Fe4CoGa in Cm was studied in MACE-MPA-0 (machine-learned potential) (remark: doubtful: the cell and its end members may not have kept one structure), where its mixing energy relative to Co₅Ga and Fe₅Ga in the C2/m structure equals -13.49 meV per atom.